Computed values

initially clean anatase TiO2(001) after substitution of 10.9 O atoms per nm², each by 2 F, surface unit cell of 1.28 nm²
functional: r²SCAN+rVV10
remark: a rebuilt layer, which a real surface needn't reach; from a provisional projection; the starting surface has a lower form
mean F-Ti ICOHP (added F bonded to 1 Ti): -6.58 eV
mean F-Ti bond order ICOBI (added F bonded to 1 Ti): 1.00